DFT results

With r2SCAN+D4, we obtain for C2O2N2S2 in C2/c (anion: N) a hydrolysis energy (forming NH3) of -0.64 eV per H₂O.